Computed values

Li2PaSe6Sn3 [C2/m], 119Sn Mössbauer spectroscopy by r²SCAN+rVV10 -> average isomer shift relative to CaSnO3 or SnO2 3.93 mm/s
As2CuHo [P4/nmm] by r2SCAN -> Drude plasma frequency 5.46 eV, RMS Fermi velocity 11.1 ×10⁵ m/s, λ × ρ0 20.3 ×10⁻¹⁶ Ω m², minimum plasma frequency 1.24 eV, largest principal value of ωp 6.63 eV, resistivity × MFP along the best axis 13.9 ×10⁻¹⁶ Ω m²
Au4Ba3 [Cmcm] by r2SCAN -> cell volume per atom 30.7 Å3/atom
F6FeTc [P-1] by HSE06 -> calculated Eg 2.21 eV
Al3BaMg [I-4m2] by r2SCAN -> Drude plasma frequency 3.85 eV, RMS Fermi velocity 6.36 ×10⁵ m/s, λ × ρ0 22.7 ×10⁻¹⁶ Ω m², minimum plasma frequency 2.76 eV, largest principal value of ωp 4.30 eV, resistivity × MFP along the best axis 19.4 ×10⁻¹⁶ Ω m²
Mn2SnTe4 [Pnma] by r²SCAN+rVV10 -> saturation magnetisation μ_0M_s 0.00 T, spin polarization ratio at the Fermi level -37 %
Au2Bi3Pd4 [C2/m] by r2SCAN -> g(EF) 0.28 per eV per atom
CaNbO2N (calcium niobium oxynitride) [P21/c] by r2SCAN -> electron effective mass for density of states calculations 0.72 m₀, conduction-band effective DOS at room temperature 1.5e+19 cm^-3, spacing of the two lowest CBs 0.00 eV, effective hole mass 0.63 m₀, effective hole mass for density of states calculations 1.6 m₀, NV (300 K) 4.9e+19 cm^-3
AuCuPSr [P4/nmm] by r2SCAN -> Drude plasma frequency 4.49 eV, RMS Fermi velocity 6.32 ×10⁵ m/s, λ × ρ0 19.0 ×10⁻¹⁶ Ω m², minimum plasma frequency 1.60 eV, largest principal value of ωp 5.38 eV, resistivity × MFP along the best axis 13.5 ×10⁻¹⁶ Ω m²
CCl6CsLa3 [C2/m] by r²SCAN+rVV10 -> E_f -2.35 eV per atom
PtRh5Ti2 [Pbam] by r2SCAN -> volume-normalized absorption cross section of a small nanosphere in water (400–700 nm) 6.2 μm²/μm³, volume-normalized absorption cross section of a small nanosphere in water (700–1350 nm) 2.8 μm²/μm³
GaNbTa6 [Pm-3] by r2SCAN -> cell volume per atom 17.8 Å3/atom
Ir2RuSc8 [C2/m] by r2SCAN -> Sc 3d PDOS at EF (states/eV/Sc atom) 1.05, Ru 4d PDOS at EF (states/eV/Ru atom) 0.20, Ir 5d PDOS at EF (states/eV/Ir atom) 0.30
BiSn2Ti8 [C2/m] by r2SCAN -> Drude plasma frequency 1.09 eV, RMS Fermi velocity 1.14 ×10⁵ m/s, λ × ρ0 53.8 ×10⁻¹⁶ Ω m², minimum plasma frequency 0.82 eV, largest principal value of ωp 1.29 eV, resistivity × MFP along the best axis 43.8 ×10⁻¹⁶ Ω m²
Sc2Rh5Si3 [Cmc21] by r2SCAN -> Sc 3d PDOS at EF (states/eV/Sc atom) 0.46, Rh 4d PDOS at EF (states/eV/Rh atom) 0.33, Si 3p PDOS at EF (states/eV/Si atom) 0.22
Au5In4Ni [C2/m] by r2SCAN -> wavelength of the dip in reflectivity 500 nm, R at the reflectance dip 61 %